When Cs4AuCl5 (Amm2) is calculated with r2SCAN+rVV10, the magnetization M is 0.00 Bohr magnetons per atom.